- OH-terminated amorphous SiO₂ (4.1 OH/nm²), reaction O-Si(OMe)3* + H2O → O-Si(OH)(OMe)2* + MeOH (co-reactant's ligand exchange; following O-H* + Si(OMe)4 → O-Si(OMe)3* + MeOH; the grafted Si is bonded to one O of the surface), 1.45 nm² simulation cell: r2SCAN+rVV10 (remark: one patch of a glass that a learned potential made) Bader charge of the reacting Si atom at the transition state 3.34 e